DFT results

- NiPt2Fe3Mn2 (Pmm2, orthorhombic), at 9 GPa: DFT (r2SCAN) (remark: not the ground state) cell volume per atom 12.9 Å³ per atom
- Fe6CoCr (I4/mmm, tetragonal): PET-OMat-S (machine-learned potential) cell volume per atom 11.5 Å³ per atom